We ran LDA on r2SCAN+rVV10 geometries on a free-standing (001) film of 6 cation layers cut from monoclinic (P21/c) ZrO2 (2×1 cell, bare, doped with 1 Ge for Zr per 54 Å² cell, dopants in the outermost cation layer) (remark: not checked against measurements) and found that its solution energy (taking up rutile GeO2 and giving off monoclinic ZrO2) is -0.495 eV per Ge and its change on doping in the vacuum-level step (face near the dopants minus far face) is -0.21 eV.